crystal  symmetry  method  result
Y₄Ni₂RuI₂  P3̄m1, no. 164  r2SCAN+rVV10  mean atomic volume 25.0 Å³/atom
Na₂(BF₄)(BH₄)  Amm2, no. 38  r²SCAN  calculated density 1.85 g/cm^3; energy above the convex hull of competing phases 19 meV/atom; cohesion energy 4.04 eV/atom